Calculated properties

1. w-AlN with Be at 18.8% of the metal sites and charge-balancing vacancies at 6.25% of the N sites, zero stress, one Al₃₉Be₉N₄₅ special quasirandom structure (SQS): r2SCAN+rVV10 mass density 3.016 g/cm³, effective polar phonon wavenumber perpendicular to c 671 cm⁻¹, effective polar phonon frequency parallel to c 618 cm⁻¹
2. Mo₂N (space group I4₁/amd, #141), C randomly substituted for N, 3.1 defects per 100 lattice sites, i.e. 9% of the N sublattice: DFT (PBEsol) (remark: the perfect host distorts too; even the perfect host changes shape in PBEsol, so it may not keep this structure) ρ 9.57 g/cm³, ΔV/V0 vs. the defect-free crystal with equal site count (uncertainty ≥ 0.5 percentage points) 0.1 %
3. wurtzite ZnO:Mg with 25% cation substitution and Mg columns running along the c axis, Zn₃₆Mg₁₂O₄₈ cell at its equilibrium lattice parameters: r2SCAN+rVV10 mass density 5.041 g/cm³, effective polar phonon wavenumber perpendicular to c 433 cm⁻¹, effective polar phonon frequency parallel to c 402 cm⁻¹
4. solid Os(C7H10)(C6H6) (C7H10 has SMILES CC1=CCCC=C1), molecular crystal, space group P212121, 4 formula units per primitive cell, hypothetical packing copied from the Ru analogue: rev-vdW-DF2 density 2.325 g/cm³, minimum cell length 7.765 angstrom, second largest of the lattice parameters a, b and c 10.925 angstrom, length of the longest crystallographic axis 12.207 angstrom
5. t-Hf₀.₅Zr₀.₅O₂:Ga (P42/nmc) with 6.25% Ga on the cation sublattice and 1.56% charge-compensating V_O on the O sublattice, εxx = εyy = -1% referred to the polar phase's (001) plane, this phase's own lowest-energy orientation, one SQS realization, Hf₁₅Zr₁₅Ga₂O₆₃: r2SCAN+rVV10 mass density 8.221 g/cm³, effective polar optical phonon frequency 205 cm⁻¹
6. wurtzite GaN with Gd on 8.33% of the cation sites, (0001) film at 0% biaxial strain, one quasi-random Ga44Gd4N48 cell: r2SCAN+rVV10 mass density 6.390 g/cm³, effective polar phonon wavenumber perpendicular to c 532 cm⁻¹, effective polar phonon frequency parallel to c 495 cm⁻¹
7. tetragonal (P42/nmc) ZrO2 with Lu on 6.25% of the cation sites and Nb on 6.25% of the cation sites, stress-free, one quasi-random Zr28Lu2Nb2O64 cell: r2SCAN+rVV10 mass density 6.344 g/cm³, effective polar optical phonon frequency 217 cm⁻¹
8. Cu (space group Fm3̄m, #225), Si randomly substituted for Cu, defect-to-lattice-site ratio 2.9:100: DFT (PBEsol) ρ 9.16 g/cm³, ΔV/V0 vs. the defect-free crystal with equal site count (uncertainty ≥ 0.5 percentage points) 0.6 %
9. TiSi₂ (space group Fddd, #70), C randomly substituted for Si, 2.9 defects per 100 lattice sites, i.e. 4% of the Si sublattice: DFT (PBEsol) ρ 4.17 g/cm³, ΔV/V0 vs. the defect-free crystal with equal site count (uncertainty ≥ 0.5 percentage points) -1.2 %
10. Hf₀.₅Zr₀.₅O₂:Sc (6.25 cat%) in the monoclinic P21/c phase with compensating V_O on 1.56% of sites, εxx = εyy = -3% referred to the polar phase's (001) plane, this phase's own lowest-energy orientation, one SQS realization, Hf₁₅Zr₁₅Sc₂O₆₃: r2SCAN+rVV10 mass density 8.027 g/cm³, effective polar optical phonon frequency 374 cm⁻¹
11. B-doped wurtzite Al₀.₆₇Sc₀.₃₃N with B on 8.33% of cation sites, (0001) film, εxx = εyy = 0%, single SQS cell (Al₂₈Sc₁₆B₄N₄₈): r2SCAN+rVV10 mass density 3.378 g/cm³, effective polar phonon wavenumber perpendicular to c 605 cm⁻¹, effective polar phonon frequency parallel to c 420 cm⁻¹
12. monoclinic (P21/c) HfO2 with Y on 12.5% of the cation sites, Si on 6.25% of the cation sites and compensating vacancies on 3.12% of the O sites, stress-free, one quasi-random Hf26Y4Si2O62 cell: r2SCAN+rVV10 mass density 9.000 g/cm³, effective polar optical phonon frequency 345 cm⁻¹
13. amorphous solid Ru₈₀B₂₀, prepared by the melt-quenching technique: DFT (PBEsol) (remark: a learned potential made the glass) mass density 11.3 g/cm³
14. solid Ca(C2H12B2N)2(dme) (C2H12B2N has SMILES [BH3-][N+]([BH3-])(C)C), molecular crystal, space group P1̄, Z = 4 in the primitive cell: rev-vdW-DF2 density 0.990 g/cm³
15. Pca2_1 Hf₀.₅Zr₀.₅O₂:Al with 6.25% Al on the cation sublattice and 1.56% compensating plus 1.56% uncompensated V_O on the O sublattice, zero stress, one Hf₁₅Zr₁₅Al₂O₆₂ special quasirandom structure (SQS): r2SCAN+rVV10 mass density 7.998 g/cm³, effective polar optical phonon frequency 295 cm⁻¹
16. polar orthorhombic (Pca21) ZrO2, (111) film at 0% biaxial strain: r2SCAN+rVV10 mass density 6.037 g/cm³, effective polar optical phonon frequency 307 cm⁻¹